First-principles data

With PBEsol on HSE06 geometries, we obtain for Mg on Hf's site next to W on Hf's site in HfZrO4 in Pc (polar orthorhombic phase, Hf and Zr in alternate (001) planes, charge -2, spin 1, about C1 symmetry, nucleus: Zr with 7 O at 2.03 to 2.26 Å, 3.4 Å from the atom with the most spin) (remark: hardly checked against measurements for such a metal; the isotropic part lacks core polarization) a ⁹¹Zr anisotropic hyperfine coupling constant b (A∥ = a + 2b) of 0.33 MHz.

Calculations on a surface O atom (bonded to 3 In, and to Zr of the adsorbate; 0.2 Å below the adsorbate-free surface's top heavy atom; one of 3 alike) beside reacted ZrCl4 (split into Cl3Zr (on In and O) and Cl (on In)) on clean (111) facet of bixbyite-structured In2O3 (areal coverage of 0.56 per square nanometer) with PBEsol ΔSCF on r²SCAN+rVV10 geometries (remark: its lab check passed, but had no case like this; other products may be lower) yield an O 1s BE (vs. E_vac of the adsorbate-free surface, one-point calibration to experiment) of 535.46 eV and a ΔBE(O 1s) vs. the substrate peak of 0.35 eV.

With HSE06 ΔSCF on r²SCAN+rVV10 geometries, we obtain for an O atom (in C3H9O4Si; bonded to 2 O) of the adsorbed product of the step O-SiHMe(OEt)* + O3 → O-SiMe(OEt)(OOOH)* (earlier: SiHMe(OEt)2 binds at O-H and loses OEt as EtOH) on α-cristobalite SiO2(101) surface with 4.9 single silanol groups per nm² (areal coverage of 0.61 per square nanometer) (remark: its lab check passed, but had no case like this; the product may have lower forms; less sure, as electrons probably drifted into a level that the hole pulls down) an O 1s BE (vs. E_vac of the adsorbate-free surface, one-point calibration to experiment) of 541.33 eV and a ΔBE(O 1s) vs. the substrate peak of 3.38 eV.

Calculations on K interstitial in a-Ti38B25N37 (optimized from starting points in the largest free-volume pockets, avg. over sites) with r2SCAN meta-GGA (remark: a learned potential made the glass) yield a Bader charge of K at rest of 0.70 e, a volume enclosed by the zero-flux surfaces around K at its equilibrium site of 14.5 Å^3, a K magmom, relaxed site of 0 μB and a distance from K to its nearest neighbor at rest of 2.43 Å.

With HSE06 hybrid DFT, we obtain for N_O-F complex near the a-SiO2/a-InGaZnO4 interface (1.3 Å from interface 1 on the amorphous InGaZnO4 side) (remark: one site in one model; its depth differs with its charge; this method missed its lab check) a Fermi-contact term A_iso for N-14, atom of highest spin density, q = +2 of 20.4 MHz.

Calculations on the reaction Si-N + H2 → Si-H + H-N of one molecule with one Si-N bond in a-Si4O5N2 (at the bond site of the lowest-energy saddle point identified) with r²SCAN on r²SCAN+rVV10 geometries (remark: barely checked against measurements; a learned potential made the glass; probably about 0.2 eV too low, to judge by coupled cluster on molecules) yield a reaction barrier measured from the molecule's most stable state beside the bond of 0.89 eV.

Calculations on the band of the antisymmetric C-H stretch of CH3 bonded to Al (4 modes per cell) at the reacting site before the step O-H* + O-AlMe2* → (O)2AlMe* + CH4 (earlier: AlMe3 monomer binds at O-H and loses Me as CH4) on amorphous InGaZnO4 surface model (OH coverage = 6.9 nm⁻²) (supercell cross-section 1.2 nm²) with rev-vdW-DF2 (remark: not checked against measurements; one small patch, and a learned potential made the glass) yield an infrared intensity I⊥ (per cell, field perpendicular to the surface plane) of 21 km/mol.

Calculations on one impact of a neutral 50 eV Ar atom on restructured amorphous Si3N4 with fluorine and NH (θ = 30°, impact parameters 1.59 Å to H at 1.0 Å below the top and 1.66 Å to N at 1.8 Å below the top, T = 0 K) with r²SCAN molecular dynamics (remark: the slab is thin for this impact; one trajectory, not a mean; a learned potential made the glass) yield a largest depth attained by Ar along the inward normal from the uppermost host atom (negative above it) of 2.26 Å.

With r²SCAN-D4//ωB97X-D3(BJ), we obtain for the gas-phase dissociative electron attachment e⁻ + LaCl2(NHtBu) → LaCl(NHtBu) + Cl⁻ (remark: not checked against measurements) a minimum energy thermochemically required for the reaction at 0 K of 1.71 eV.

With r²SCAN with HSE06 band edges, we obtain for In-site W in InAl3P4 in No. 215 (alloy with an ordered atomic arrangement) a ZPL for capture of a valence-band hole (initial charge state 0) of 1.63 eV, a relaxation energy E_rel (hole capture, initial charge 0) of 0.10 eV and a FWHM at 300 K of the luminescence from hole capture by a centre of charge 0 of 0.17 eV.

With DD-r²SCAN, we obtain for a H–Sr defect pair (H_i–Sr_La) in rhombohedral perovskite lanthanum aluminum oxide (lowest-energy configuration for each charge state) (remark: the pair may not be bound; not checked against measurements) a (0/-2) thermodynamic transition level above the valence band edge of 5.00 eV.

Calculations on an antiparallel bilayer of H-WTe2 on HfS2 in AbC CbC stacking (site letters run upward, cations lowercase and anions uppercase, layers constrained to equal in-plane lattice constants) with optB86b-vdW (remark: not checked against measurements; rough, as the gap is nearly or fully closed; sensitive to the choice of valence shells) yield an energy relative to AbC AcA stacking of 84.33 meV per unit cell and a spacing of the atomic planes bounding the van der Waals gap of 3.758 Å.

With PBEsol ΔSCF on r²SCAN+rVV10 geometries, we obtain for a C atom (in C7H5CoO2; bonded to O and Co) of reacted CoCp(CO)2 (turned into C7H7CoNO2 (with NH2 from the slab, on Hf)) on aminated (001)-oriented monoclinic HfO2 with surface densities of 3.8 nm⁻² for bridging NH2 and 3.8 nm⁻² for bridging OH (areal coverage of 0.95 per square nanometer) (remark: its lab check passed, but had no case like this; the surface is metastable, as it has a lower form; other products may be lower; less sure, as electrons probably drifted into a level that the hole pulls down) a C 1s BE (vs. E_vac of the adsorbate-free surface, one-point calibration to experiment) of 290.61 eV.

With PBE0-D3(BJ)/SMD//B3LYP-D4 with 12 explicit outer waters, we obtain for the aqueous complexation of the [Cu(C2H4NO2)(H2O)4]⁺ cation by the C2H4NO2⁻ anion to produce [Cu(C2H4NO2)2(H2O)2] + 2 H2O (ligand, in any protonation state: glycinate) (remark: the same calculation in ωB97M-V/SMD missed its lab check; the method's mean absolute error on like measurements is 3.3 log units) a lg K for complex formation at 25 °C of 9.7.

Calculations on the band of the bend of CH bonded to two C and Ru (mixed with the C-C stretch of CH bonded to two C and Ru; the highest in wavenumber of 6 such; 2 modes per cell) at the reacting site after the step RuCp2 → Ru(C5H5)* + C5H5* on clean Ta(110) (supercell cross-section 1.2 nm²) with rev-vdW-DF2 (remark: not checked against measurements; the product may have lower forms) yield an infrared intensity I⊥ (per cell, field perpendicular to the surface plane) of 0.1 km/mol.

Calculations on a C atom (in C7H12HfNO; bonded to 3 H and N; one of 2 alike) of the adsorbed product of the step O-Hf(C5H5)(NMe2)2* + H2O → O-Hf(C5H5)(NMe2)(OH)* + HNMe2 (earlier: HfCp(NMe2)3 binds at O-H and loses NMe2 as HNMe2) on am-Ta2O5 with a surface OH concentration of 4.7 per nm² (areal coverage of 0.79 per square nanometer) with r²SCAN on r²SCAN+rVV10 geometries (remark: one small patch, and a learned potential made the glass; the surface is metastable, as it has a lower form; the product may have lower forms) yield an initial-state Bader charge of C (no core hole) of 0.33 e, a Bader charge on core-ionised C, counting the hole's positive charge of -0.79 e, a gain in QTAIM electron population of the adsorbate due to the core hole (exaggerates the charge transfer) of 0.14 and a full span of initial-state C 1s XPS shifts within the set of like atoms (highest − lowest) of 0.17 eV.